With PBE+D4, we obtain for ZnGaAlO$_4$ (space group Imma, #74) a calculated min. direct gap of 3.278 eV.